DFT results

compound; symmetry; method; result
monoclinic NaV(HPO₄)₂; No. 15; r2SCAN+U; "electrons per atom (filled shells, V 3d) 3.1; band centre from the valence band top (filled shells, V 3d) -2.18 eV; electrons per atom (filled shells, H 1s) 0.4; band centre from the valence band top (filled shells, H 1s) -9.23 eV; electrons per atom (filled shells, P 3p) 1.1; band centre from the valence band top (filled shells, P 3p) -6.83 eV"
monoclinic Ag₂ScSn₃Se₆; No. 12; DFT (r2SCAN); "electrons per atom (filled shells, Ag 4d) 9.9; band centre from the Fermi level (filled shells, Ag 4d) -3.79 eV; electrons per atom (filled shells, Sc 3d) 1.6; electrons per atom (filled shells, Sn 5s) 1.8; band centre from the Fermi level (filled shells, Sn 5s) -5.98 eV; electrons per atom (filled shells, Sn 5p) 1.7"
monoclinic C₁₃H₁₀ClI₂N; No. 15; r2SCAN+rVV10; "electrons per atom (filled shells, C 2p) 2.8; band centre from the valence band top (filled shells, C 2p) -5.24 eV; electrons per atom (filled shells, H 1s) 0.7; band centre from the valence band top (filled shells, H 1s) -6.12 eV; electrons per atom (filled shells, N 2p) 3.5; band centre from the valence band top (filled shells, N 2p) -7.09 eV"
monoclinic Rb₆BrF₅; No. 12; r2SCAN+rVV10; "electrons per atom (filled shells, Rb 4p) 6.0; band centre from the valence band top (filled shells, Rb 4p) -8.16 eV; electrons per atom (filled shells, Br 4p) 5.8; band centre from the valence band top (filled shells, Br 4p) -0.13 eV; electrons per atom (filled shells, F 2p) 5.8; band centre from the valence band top (filled shells, F 2p) -0.94 eV"
monoclinic AgCu₂TeS; No. 11; DFT (r2SCAN); "electrons per atom (filled shells, Ag 4d) 9.8; band centre from the Fermi level (filled shells, Ag 4d) -4.23 eV; electrons per atom (filled shells, Cu 3d) 9.7; band centre from the Fermi level (filled shells, Cu 3d) -2.66 eV; electrons per atom (filled shells, Te 5s) 1.9; band centre from the Fermi level (filled shells, Te 5s) -11.58 eV"
orthorhombic CaCrSi₂O₆; No. 61; r2SCAN+U; "electrons per atom (filled shells, Cr 3d) 4.4; band centre from the valence band top (filled shells, Cr 3d) -1.31 eV; electrons per atom (filled shells, Si 3p) 0.9; band centre from the valence band top (filled shells, Si 3p) -6.49 eV; electrons per atom (filled shells, O 2p) 5.2; band centre from the valence band top (filled shells, O 2p) -4.74 eV"
orthorhombic Na(NH₃)₂NH₂; No. 20; r2SCAN+rVV10; "electrons per atom (filled shells, N 2p) 4.4; band centre from the valence band top (filled shells, N 2p) -4.33 eV; electrons per atom (filled shells, H 1s) 0.5; band centre from the valence band top (filled shells, H 1s) -6.71 eV"
tetragonal MoNi₁₂Sn₃; No. 123; DFT (r2SCAN); "electrons per atom (filled shells, Mo 4d) 5.3; band centre from the Fermi level (filled shells, Mo 4d) -3.81 eV; electrons per atom (filled shells, Ni 3d) 8.9; band centre from the Fermi level (filled shells, Ni 3d) -2.15 eV; electrons per atom (filled shells, Sn 5s) 1.4; band centre from the Fermi level (filled shells, Sn 5s) -8.85 eV"
Hf6CuIn2; P-62m; DFT (r2SCAN); "electrons per atom (filled shells, In 5p) 2.5; band centre from the Fermi level (filled shells, In 5p) -2.43 eV"
tetragonal HfTiAu₄; No. 123; DFT (r2SCAN); "electrons per atom (filled shells, Hf 5d) 3.2; band centre from the Fermi level (filled shells, Hf 5d) -3.58 eV; electrons per atom (filled shells, Ti 3d) 2.9; band centre from the Fermi level (filled shells, Ti 3d) -2.09 eV; electrons per atom (filled shells, Au 5d) 9.6; band centre from the Fermi level (filled shells, Au 5d) -5.53 eV"
MgNbRhZn; F-43m; DFT (r2SCAN); "electrons per atom (filled shells, Nb 4d) 4.8; band centre from the Fermi level (filled shells, Nb 4d) -2.09 eV; electrons per atom (filled shells, Rh 4d) 8.4; band centre from the Fermi level (filled shells, Rh 4d) -2.80 eV; electrons per atom (filled shells, Zn 3d) 9.9; band centre from the Fermi level (filled shells, Zn 3d) -7.37 eV"
WMoTeSe3; P3m1; r2SCAN+rVV10; "electrons per atom (filled shells, Te 5p) 4.0; band centre from the valence band top (filled shells, Te 5p) -3.27 eV; electrons per atom (filled shells, Se 4p) 4.2; band centre from the valence band top (filled shells, Se 4p) -3.93 eV"
quadruple perovskite TmCu3Fe4O12; Im-3; r2SCAN+U; "electrons per atom (filled shells, Tm 5d) 1.1; band centre from the valence band top (filled shells, Tm 5d) -3.27 eV; electrons per atom (filled shells, Cu 3d) 9.1; band centre from the valence band top (filled shells, Cu 3d) -3.98 eV; electrons per atom (filled shells, Fe 3d) 5.6; band centre from the valence band top (filled shells, Fe 3d) -5.52 eV"
triclinic Pb₂V₃O₉; No. 1; r2SCAN+U; "electrons per atom (filled shells, O 2p) 4.8; band centre from the valence band top (filled shells, O 2p) -3.44 eV"
tetragonal Y₂MgZn₄Al₃; No. 115; DFT (r2SCAN); "electrons per atom (filled shells, Y 4d) 2.4; band centre from the Fermi level (filled shells, Y 4d) -1.91 eV; electrons per atom (filled shells, Zn 3d) 9.9; band centre from the Fermi level (filled shells, Zn 3d) -7.61 eV; electrons per atom (filled shells, Al 3p) 3.1; band centre from the Fermi level (filled shells, Al 3p) -2.68 eV"
Y3Rh9Sn3Ge2; P-62m; DFT (r2SCAN); "electrons per atom (filled shells, Y 4d) 2.0; band centre from the Fermi level (filled shells, Y 4d) -2.89 eV; electrons per atom (filled shells, Rh 4d) 8.4; band centre from the Fermi level (filled shells, Rh 4d) -2.66 eV; electrons per atom (filled shells, Sn 5s) 1.3; band centre from the Fermi level (filled shells, Sn 5s) -8.49 eV"
orthorhombic Rb₂LiCaBr₅; No. 36; r2SCAN+rVV10; "electrons per atom (filled shells, Rb 4p) 6.0; band centre from the valence band top (filled shells, Rb 4p) -8.87 eV; electrons per atom (filled shells, Br 4p) 5.8; band centre from the valence band top (filled shells, Br 4p) -1.06 eV"
orthorhombic PdPt₆Sb₂; No. 71; DFT (r2SCAN); "electrons per atom (filled shells, Pd 4d) 9.3; band centre from the Fermi level (filled shells, Pd 4d) -2.44 eV; electrons per atom (filled shells, Pt 5d) 9.1; band centre from the Fermi level (filled shells, Pt 5d) -3.28 eV; electrons per atom (filled shells, Sb 5s) 1.6; band centre from the Fermi level (filled shells, Sb 5s) -10.48 eV"
Sc12ZnIn3; P4/mmm; DFT (r2SCAN); "electrons per atom (filled shells, Sc 3d) 1.9; band centre from the Fermi level (filled shells, Sc 3d) -1.01 eV; electrons per atom (filled shells, Zn 3d) 9.9; band centre from the Fermi level (filled shells, Zn 3d) -6.69 eV; electrons per atom (filled shells, In 5s) 1.3; band centre from the Fermi level (filled shells, In 5s) -5.87 eV"
β-aluminium telluride; No. 14; r2SCAN+rVV10; "electrons per atom (filled shells, Al 3p) 1.8; electrons per atom (filled shells, Te 5s) 1.7; band centre from the valence band top (filled shells, Te 5s) -10.71 eV; electrons per atom (filled shells, Te 5p) 4.4; band centre from the valence band top (filled shells, Te 5p) -2.32 eV"
Pt2Au13; P-1; DFT (r2SCAN); "electrons per atom (filled shells, Pt 5d) 9.2; band centre from the Fermi level (filled shells, Pt 5d) -2.48 eV; electrons per atom (filled shells, Au 5d) 9.8; band centre from the Fermi level (filled shells, Au 5d) -4.27 eV"
tetragonal NbMo₁₄Cr; No. 123; DFT (r2SCAN); "electrons per atom (filled shells, Nb 4d) 4.2; band centre from the Fermi level (filled shells, Nb 4d) -2.70 eV; electrons per atom (filled shells, Mo 4d) 5.1; band centre from the Fermi level (filled shells, Mo 4d) -2.88 eV; electrons per atom (filled shells, Cr 3d) 5.1; band centre from the Fermi level (filled shells, Cr 3d) -2.07 eV"
orthorhombic MnNiP; No. 62; DFT (r2SCAN); "electrons per atom (filled shells, Mn 3d) 5.7; band centre from the Fermi level (filled shells, Mn 3d) -3.00 eV; electrons per atom (filled shells, Ni 3d) 8.9; band centre from the Fermi level (filled shells, Ni 3d) -2.68 eV; electrons per atom (filled shells, P 3p) 4.0; band centre from the Fermi level (filled shells, P 3p) -5.47 eV"
monoclinic Ba₃Np₂VO₉; No. 9; r2SCAN+U; "electrons per atom (filled shells, V 3d) 3.1; band centre from the valence band top (filled shells, V 3d) -2.13 eV; electrons per atom (filled shells, O 2p) 4.9; band centre from the valence band top (filled shells, O 2p) -3.59 eV"